At the PBE+D3(BJ) level, rhombohedral ordered Cd<sub>0.5</sub>Zn<sub>0.5</sub>O [R3m, #160] ((0001) plane strained biaxially by +2%) shows a total energy per atom referenced to zero strain of 5.311 meV atom⁻¹ and an average in-plane normal stress (+ tensile, − compressive) of 2.985 GPa.

According to PBEsol, monoclinic Cr<sub>2</sub>AlAs [P2<sub>1</sub>, #4] ((100) plane strained biaxially by +3%) has a mean atomic volume of 13.5 A^3/atom.

At the PBEsol level, Sn6S5Se [P-3m1] (on the lattice of Pb6S5Se) shows an average nearest-neighbor distance of 2.960 angstrom and a ⟨d<sub>NN</sub>⟩ (Sn site, 6-fold coordination) of 2.967 angstrom.

According to LDA, orthorhombic disilicon dinitride oxide (Si<sub>2</sub>N<sub>2</sub>O) [Cmc2<sub>1</sub>, #36] (+1% axial strain in the [100] direction) has a longest Si bond length in the first coordination shell of 1.727 angstrom and a mean transverse strain ε<sub>trans</sub> of -0.227 %.

At the MACE-MPA-0 (machine-learned potential) level, triclinic YScNb<sub>2</sub>O<sub>8</sub> [P1, #1] (-1.5% axial strain in the [010] direction) shows a total energy per atom referenced to zero strain of 1.584 meV atom⁻¹ and a uniaxial stress (+ tensile, − compressive) of -2.803 GPa.

According to HSE06@PBE, a freestanding sheet of CaSnO<sub>2</sub> has a calculated electronic band gap of 2.65 eV.

At the r2SCAN level, orthorhombic TiNiAl<sub>2</sub> [Pmc2<sub>1</sub>, #26] (+3% biaxial (100) strain at constant perpendicular cell length) shows a DOS near E<sub>F</sub> (about ±0.2 eV) of 0.765 states/eV per atom.

According to r2SCAN, tetragonal Ba<sub>2</sub>ScNbO<sub>6</sub> [P4/mmm, #123] (same cell size and shape as Sr<sub>2</sub>ScNbO<sub>6</sub>) has a calculated lowest direct band-gap energy E<sub>dir</sub> of 0.949 eV.

According to PBE, cubic FeCoSi<sub>4</sub> [Fd-3m, #227] has a mean atomic volume of 12.9 A^3/atom.

At the PET-OMat-S (machine-learned potential) level, PtIrGeSi [Pm] (remark: without LO-TO splitting) shows a highest-frequency Γ mode without LO–TO splitting of 388 cm⁻¹.

According to PBEsol, WMoN2 [P63/mmc] has a mean atomic volume of 9.9 A^3/atom.

According to PBE, monoclinic Fe<sub>3</sub>CoNi<sub>8</sub> [P2/m, #10] (+1.5% axial strain in the [001] direction) has a net spin moment of 1.27 Bohr magnetons per atom.